Calculated properties

iron sesquioxide (Fe2O3) (C2/m) by r2SCAN+U+rVV10 => largest atomic moment 3.90 μB, magnetisation 0.00 T, lead of parallel spins over the best other order -261 meV per magnetic atom [measured: Fe2O3 (α, corundum, R-3c): ordered moment = 5 μB (for Fe); Fe2O3 (γ (maghemite)): saturation magnetisation = 0.52 T (saturation)]
Fe4Ni5S4 (I4/m) by r²SCAN => largest atomic moment 3.04 μB, magnetisation 0.00 T, size of the spin polarisation at Fermi level 0.00 %, lead of parallel spins over the best other order -25 meV per magnetic atom
V7S13 (P1) by r²SCAN => largest atomic moment 1.76 μB, magnetisation 0.29 T, lead of parallel spins over the best other order 10 meV per magnetic atom
AlNiCo5W (P4/mmm) by r²SCAN => largest atomic moment 1.46 μB, magnetisation 0.00 T, size of the spin polarisation at Fermi level 0.00 %